First-principles data

According to hybrid DFT (HSE06), the B_Si–Sc_Si pair in 4H-carborundum (global-minimum configuration found for each charge state) (remark: the pair may not be bound; not checked against measurements) has an ε(-/2-) − E_v of 1.49 eV, a rate of change with pressure of E_T − E_V for the (-1/-2) level of 8 meV/GPa and a rate of change with pressure of E_C − E_T for the (-1/-2) level of -6 meV/GPa.

At the DFT (r2SCAN) level, an O atom (bonded to 1 In and 3 Zn; 3.38 Å from the defect) at an O vacancy with one H 4.2 Å away (charge -1; as H on metal; the missing O was bonded to 1 In and 2 Ga; the metals nearest to the vacant site are Zn at 1.7 Å, In at 1.8 Å, In at 2.3 Å, In at 2.4 Å and Ga at 3.5 Å) in amorphous 4:1:1 indium-gallium-zinc oxide (remark: such values missed their lab check; a learned potential made the glass; metals trap two of the electrons, and in HSE06 such forms are almost never as stable as charge +1) shows a ¹⁷O quadrupole coupling constant (C_Q) of 1.21 MHz and an electric-field-gradient (EFG) asymmetry η of 0.86.